Simulation summary

TbIrSi3 (I4mm) | HSE12 | computed band gap 0.00 eV